formula & symmetry & system & theory & remark & result \\
\hline
Sc$_{3}$AgAl$_{3}$Ge$_{2}$(10$\bar{1}$0) slab & #189 & film thickness 11.7 Å & vdW-DF3-opt2 & - & density of states within about 0.2 eV of the Fermi level 0.542 states/eV per atom \\
BaPdGa6 & P4/mmm & - & DFT-PBEsol & - & density of states within about 0.4 eV of the Fermi level 0.316 states/eV per atom \\
Ti$_{4}$Cu$_{2}$O & #227 & - & PBEsol+DMFT & - & largest lasting moment of a d shell in the paramagnet 0.423 μB; largest instantaneous moment of a d shell 1.688 μB \\
LaZn$_{2}$In & - & (001) film, thickness ≈ 8 Å, indices referred to the ordered cell, Al substituted for the outermost In & DFT-PBEsol & - & mean distance to the nearest neighbour 2.735 Å; height between the outermost atoms 4.663 Å; distance from a replaced site to the nearest atom of the rest of the film 2.635 Å \\
LaYRh$_{4}$Si$_{4}$ & #123 & - & DFT-HSE06 & - & density of states within about 0.4 eV of the Fermi level 0.321 states/eV per atom \\
Ba$_{6}$NiCu(10$\bar{1}$0) slab & #163 & film thickness 13.2 Å & SG4 & - & work function 2.28 eV \\
Tl2SnF2Br3Cl & Cm & - & DFT (LDA) & - & mean electron mass 0.70 m_e \\
Pt$_{4}$Ag$_{2}$Se$_{3}$S$_{3}$ & #156 & - & DFT (LDA) & doubtful: it includes the strain energy of another functional's geometry & energy of formation -0.33 eV/atom \\
BaAl$_{4}$SeS$_{6}$ & #1 & dopants far apart & r2SCAN+SOC & doubtful: it includes the strain energy of another functional's geometry & interaction energy of the pair (negative for attraction) -0.023 eV \\
Zn$_{2}$Pt$_{16}$Si$_{9}$ & #1 & dopants far apart & SevenNet-l3i5 (machine-learned potential) & doubtful: the cells may differ in a second way, such as a distortion that only some of them made, so their differences needn't come from the stated change & interaction energy of the pair (negative for attraction) -0.373 eV \\
SbSI & #12 & Se$_{I}$ defect, site fraction 1/12 & SevenNet-0+D3(BJ) (machine-learned potential) & - & substitution energy 0.92 eV \\
PbSrHfS$_{4}$ & #65 & - & DFT-HSE06 & doubtful & hole mass (harmonic mean over directions) 0.923 m_e \\